NaAlSi [#129], r2SCAN-optimized geometry
functional: r²SCAN + Boltzmann transport with a constant relaxation time
remark: this method missed its lab check on Hall coefficients for a constant mean free path; a component's sign depends on the scattering that is assumed; so anisotropic that a polycrystal's value can lie far from the mean
ordinary Hall coefficient for B ∥ a and ωcτ ≪ 1 at 295 K (RH < 0 for electrons): 101 ×10⁻¹⁰ m³/C
low-field ordinary Hall coefficient RH at 295 K for B ∥ c: -39.1 ×10⁻¹⁰ m³/C
295 K ordinary Hall coeff. (low field, avg. over directions, − for electrons, + for holes): 54.3 ×10⁻¹⁰ m³/C

La6Ge3I5 [#12], crystal structure from r²SCAN, cell edges b, c, a in order of increasing length
functional: HSE06 + Boltzmann transport with a constant relaxation time
remark: the same calculation in r2SCAN missed its lab check on Hall coefficients for a constant mean free path; without dispersion, so weakly bound layers or chains may lie too far apart; so anisotropic that a polycrystal's value can lie far from the mean
295 K ordinary Hall coeff. (low field, avg. over directions, − for electrons, + for holes): -24.0 ×10⁻¹⁰ m³/C